Computed values

crystal, case, theory, remark, intensity-weighted harmonic frequency ΣI_iω_i/ΣI_i [cm^-1]
a-SiO2 with 4.1 surface OH sites per nm², "band of the rock of CH3 bonded to O (6 modes per cell) at the reacting site after the step O-H* + Si(nPr)(OMe)3 → O-Si(OMe)3* + C3H8, 1.5 nm² cell", rev-vdW-DF2, "such values missed their lab check in r2SCAN+rVV10; one small patch, and a learned potential made the glass; the product may have lower forms", 1164